an O vacancy near the interface of amorphous ZrO2 on amorphous Al2O3, 0.3 Å into the amorphous Al2O3 from interface 2, at a site bonded to 1 Al + 2 Zr; r²SCAN (remark: one site in one model; shallow levels aren't counted; the defect moves or rebonds away from this site; a lower structure may be missing); equilibrium trap charge state with E$_F$ at E$_v$ of a-ZrO$_2$: 2 e; most stable charge state when E$_F$ lies at the CBM of a-ZrO$_2$: 0.00 e